With DFT-PBEsol, we obtain for the band of the wag of SiH2 bonded to two Si (one mode per cell) at the reacting site after the step Si2H6(g) → Si2H5* + H* (at two neighbouring top atoms (bare Si and bare Si)) on Si(111) covered with hydrogen except at the reacting site (simulation cell of 1.2 nm²) (remark: the product may have lower forms) a harmonic frequency of 659 cm-1.